Computed values

With RPBE//r²SCAN+rVV10, we obtain for the etch step CH2F2(g) → CH2F (on 1 N) + F (on 1 Si) (CH2F2 breaking its C-F bond) on adsorbate-free β-Si3N4(0001) (1.50 nm² cell) (remark: not checked against measurements; the surface is metastable, as it has a lower form) an adsorption energy before reaction (negative if bound) of -0.27 eV and a reaction energy (from the separated reactants to the product) of -2.44 eV.